With DFT (PBE), we obtain for Mg2In4GaSn (P4/mmm) a volume of 25 Å³ per atom.
With DFT (PBE), we obtain for EuBiO2I (Cmcm) a net magnetic moment of 1.4 μB per atom.
With r2SCAN meta-GGA, we obtain for CaZnSn (F-43m) a density of 5.04 g/cm³, an energy above competing phases of 64 meV/atom, a cohesive energy of 2.80 eV/atom and a states at Fermi level of 0.11 per eV per atom.
With r2SCAN meta-GGA, we obtain for CsBeF3 (Pnma) a centre of the filled Cs p states of -4.15 eV and a height of the F p band's lower edge above the Cs p band's upper edge of -0.97 eV.
With HSE06 hybrid DFT, we obtain for CsCdAs (Cmcm) a calculated band gap of 1.0 eV.
Calculations on KBF4 (Cc) with DFT (PBE) yield a density of 2.10 g/cm³, an energy above competing phases of 6 meV/atom and a cohesive energy of 4.98 eV/atom. In experiments on KBF4 (orthorhombic, Pnma), the density is 2.505 g/cm³ (298 K).
Calculations on KNaMoO4 (P3) with r2SCAN meta-GGA yield a volume of 16 Å³ per atom.
Calculations on UPtAs (P-3m1) with r2SCAN meta-GGA yield a calculated band gap of 0.0 eV.
Calculations on bismuth chromite (C2) with r2SCAN+U yield a net magnetic moment of 0.5 μB per atom. Experimentally, BiCrO3 (C2/c) has a saturation moment per atom of 0.01 μB (in a saturating field, approximate weak net moment of antiferromagnet, below 120 K).
With r2SCAN+rVV10, we obtain for Rb2MgHgBr6 (C2/m) a volume of 30 Å³ per atom.
Calculations on Pr3Mg3CuAg2 (P-62m) with DFT (PBE) (remark: 4f moments left out) yield a net magnetic moment of 0.0 μB per atom.
With r2SCAN meta-GGA, we obtain for Mn3Be2Al (P-3m1) a density of 5.11 g/cm³, an energy above competing phases of 103 meV/atom, a cohesive energy of 3.61 eV/atom and a states at Fermi level of 0.44 per eV per atom.
With r2SCAN meta-GGA, we obtain for D88 pentatitanium trisilicide a formation energy of -0.8 eV per atom. Measurements on Ti5Si3 (P63/mcm) find a formation enthalpy of -138.5 kcal/mol (298 K).
With r2SCAN meta-GGA, we obtain for Li2PtAs (F-43m) a net magnetic moment of 0.0 μB per atom.
With r2SCAN+rVV10, we obtain for TcCo3P2 (Pmn21) a volume of 11 Å³ per atom.
Calculations on ReNF5 (P-1) with r2SCAN+rVV10 yield a formation energy of -2.0 eV per atom.
Calculations on KLiCoO2 (P21/c) with r2SCAN meta-GGA yield a calculated least direct gap of 1.79 eV.
With r2SCAN meta-GGA, we obtain for NaFe2O2N (Cm) a volume of 13 Å³ per atom.
Calculations on HgSeS2 (C2/c) with r2SCAN meta-GGA yield a density of 5.56 g/cm³, an energy above competing phases of 94 meV/atom and a cohesive energy of 2.26 eV/atom.
With r2SCAN meta-GGA, we obtain for GeTeSe (I212121) a density of 4.80 g/cm³, an energy above competing phases of 14 meV/atom and a cohesive energy of 3.06 eV/atom. In experiments on GeTeSe (β), the density is 5.2 g/cm³ (phase obtained by shock compression).
With r2SCAN+U, we obtain for LiNiFeV2O8 (P-1) a largest atomic moment of 4.02 μB, a magnetisation of 0.00 T and a lead of parallel spins over the best other order of -3 meV per magnetic atom.
Calculations on Li2ZnO2 (F-43m) with r2SCAN meta-GGA yield a formation energy of -1.8 eV per atom.
Calculations on LiBiO2 (Ibam) with DFT (PBE) yield a density of 6.89 g/cm³, an energy above competing phases of 6 meV/atom and a cohesive energy of 4.08 eV/atom.
With r2SCAN meta-GGA, we obtain for InAl4P5 (R3m) a density of 2.91 g/cm³, an energy above competing phases of 20 meV/atom and a cohesive energy of 4.02 eV/atom.
With r2SCAN meta-GGA, we obtain for CeRhSi2 (Cmcm) a volume of 19 Å³ per atom.
Calculations on Cs2PbMnF6 (Fm-3m) with r2SCANh yield a net magnetic moment of 0.0 μB per atom.
With r2SCAN meta-GGA, we obtain for CeB2C2 (P4/mbm) a bulk modulus of 153 GPa.
With r2SCAN meta-GGA, we obtain for Mg2Ru (I4/mmm) a formation energy of 0.1 eV per atom.
Calculations on Cs2NaGaH6 (Fm-3m) with r2SCAN meta-GGA yield a formation energy of -0.2 eV per atom.
Calculations on CsTi2F7 (P4/mmm) with r2SCAN meta-GGA yield a formation energy of -3.5 eV per atom.
With r2SCAN meta-GGA, we obtain for Hf3V3Ga2B (P-62m) a net magnetic moment of 0.0 μB per atom.
Calculations on AgBiCr2O6 (Imm2) with r2SCAN meta-GGA yield a density of 7.92 g/cm³, an energy above competing phases of 111 meV/atom, a cohesive energy of 4.52 eV/atom and a states at Fermi level of 0.18 per eV per atom.